Sb$_{2}$Te$_{2}$S (R-3m) by r²SCAN+rVV10 -> formation energy -0.19 eV/atom